Computed values

S-doped GaP (F-43m, 6.25% of P sites substituted, 1.5×10²¹ cm⁻³), periodic neutral impurities, r2SCAN lattice of the undoped host | r2SCAN (remark: not checked against measurements) | Δ(EF − E_CBM) on switching on spin-orbit coupling for the pristine host in the rigid-band approximation (RBA) at the same n-type carrier density 0.000 eV